{"compound": "Ba3Ir2Si4", "space_group": "C2/m", "method": "DFT (r2SCAN)", "states at the Fermi level per eV per atom of its element (Ba 5d)": 0.67, "states at the Fermi level per eV per atom of its element (Ir 5d)": 0.65, "states at the Fermi level per eV per atom of its element (Si 3p)": 0.60}